Compound, Symmetry, Theory, Density [g/cm³], Energy above competing phases [meV/atom], Cohesive energy [eV/atom]
Mn2Sr3O7, I4/mmm, r²SCAN, 5.59, 13, 5.35